Calculated properties

RbTmBr<sub>4</sub> (space group C2/c, monoclinic) by r2SCAN+rVV10 → field gradient Vzz (Rb) 3.52 ×10²¹ V/m², field gradient's asymmetry (Rb) 0.85, quadrupole coupling size (Rb) 11.4 MHz, highest NQR line (Rb) 6.33 MHz
Rh<sub>3</sub>Ir<sub>2</sub>Zn (space group P4/mmm, tetragonal) by r2SCAN → field gradient Vzz (Zn) -2.68 ×10²¹ V/m², field gradient's asymmetry (Zn) 0.00, quadrupole coupling size (Zn) 7.90 MHz, highest NQR line (Zn) 2.37 MHz